Calculated properties

Task: estimate the r²SCAN with spin–orbit coupling result for Au5 K1 (space group P6/mmm) (r²SCAN geometry).
Answer: mean Fermi velocity 10.2 ×10⁵ m/s

Q: What does r2SCAN meta-GGA give for HfWSi (space group Pnma) (r2SCAN structure, axes b < a < c)?
A: The mean Fermi velocity is 4.63 ×10⁵ m/s.

Q: What does GGA-PBEsol give for Ca1 Cu5 (space group P6/mmm) (r²SCAN geometry)?
A: The mean Fermi velocity is 8.04 ×10⁵ m/s.

Q: What does r2SCAN meta-GGA give for Ga4 Ti2 Zr1 (space group I4/mmm) (r²SCAN geometry)?
A: The mean Fermi velocity is 4.24 ×10⁵ m/s.

Q: What does HSE06 hybrid DFT give for As1 Hg1 K1 (space group P6₃/mmc) (r²SCAN geometry) (remark: without dispersion, so weakly bound layers or chains may lie too far apart; its Fermi surface is small, so slight doping could change this greatly; it has a gap, or nearly one, in some functional, so may be no metal)?
A: The mean Fermi velocity is 6.44 ×10⁵ m/s.

Task: estimate the r2SCAN meta-GGA result for Hf1 Mo1 Si1 (space group Pnma) (r²SCAN meta-GGA geometry, axes labelled c, a, b from longest to shortest).
Answer: mean Fermi velocity 4.17 ×10⁵ m/s

Task: estimate the r²SCAN with spin–orbit coupling result for hcp Os (r²SCAN geometry).
Answer: mean Fermi velocity 7.95 ×10⁵ m/s

Q: What does r2SCAN meta-GGA give for YCd3 (space group Fm-3m) (r2SCAN structure)?
A: The mean Fermi velocity is 9.19 ×10⁵ m/s.